Compound; System; Method; Remark; Result
bare RuAl (110) substrate; "surface Ru atom (bonded to H, 6 Al and 4 Ru, and to C of the adsorbate; level with the adsorbate-free surface's top heavy atom) beside reacted HfCp(NMe2)3 (split into C11H22HfN3 (on Al and Ru) and H (on Ru)), coverage 1.00 × 10¹⁴ cm⁻²"; r²SCAN+rVV10; other products may be lower; "interatomic distance between bonded Ru and H atoms 1.97 angstrom; minimum Ru–Al bond length 2.56 angstrom; distance from Ru to its farthest bonded Al neighbor 2.65 angstrom; shortest Ru-Ru bond distance 2.96 angstrom; length of the longest ruthenium–ruthenium bond 3.02 angstrom; distance from surface Ru to the bonded C atom of the adsorbate 2.44 angstrom"
bare (0001)-oriented ruthenium surface; "surface Ru atom (bonded to H and 9 Ru; level with the adsorbate-free surface's top heavy atom; one of 2 alike) beside the adsorbed product of the step OMe* → H2C=O* + H* (earlier: OMe is adsorbed alone), coverage 0.99 × 10¹⁴ cm⁻²"; r²SCAN+rVV10; the product may have lower forms; "interatomic distance between bonded Ru and H atoms 1.92 angstrom; shortest Ru-Ru bond distance 2.57 angstrom; length of the longest ruthenium–ruthenium bond 2.74 angstrom"